Simulation summary

K-Ag-Bi compound K₂AgBi [Cmcm, orthorhombic]
functional: PBE+D3(BJ)
direction-averaged hole mass m_h (harmonic mean): 1.718 m_e

ordered AlP₀.₆Sb₀.₄ [C2, monoclinic]
functional: WC
direction-averaged hole mass m_h (harmonic mean): 0.321 m_e

PtS2 [P-3m1], sheet, 2 layers
functional: LDA
direction-averaged hole mass m_h (harmonic mean): 0.524 m_e

GeBiSbTe4 [R3m]
functional: r²SCAN+rVV10
direction-averaged hole mass m_h (harmonic mean): 0.059 m_e

ZrHf₂S₂Se₄ [Cm, monoclinic]
functional: PBE+D3(BJ)
direction-averaged hole mass m_h (harmonic mean): 0.274 m_e

ordered Mg₀.₂₅Zn₀.₂₅Cd₀.₅O [Amm2, orthorhombic]
functional: LDA
direction-averaged hole mass m_h (harmonic mean): 0.255 m_e

ordered Ba₀.₅Ca₀.₅WO₄ [I4̄, tetragonal]
functional: optB86b-vdW
remark: doubtful
direction-averaged hole mass m_h (harmonic mean): 2.426 m_e

GaAlBiScO₆ [R3, rhombohedral]
functional: WC
direction-averaged hole mass m_h (harmonic mean): 1.639 m_e

AlGa₂AsSb₂ [Imm2, orthorhombic]
functional: r2SCAN
direction-averaged hole mass m_h (harmonic mean): 0.112 m_e

CaAlBSnO6 [R3]
functional: PBE
remark: doubtful
direction-averaged hole mass m_h (harmonic mean): 1.702 m_e

Pb₃S₂Se [Imm2, orthorhombic]
functional: WC
direction-averaged hole mass m_h (harmonic mean): 0.145 m_e

Zn₅MgS₃Te₃ [P31m, trigonal]
functional: vdW-DF-C09
direction-averaged hole mass m_h (harmonic mean): 0.275 m_e
formation energy referenced to the P3m1 phases of Mg₂STe and Zn₂STe: 26.83 meV atom⁻¹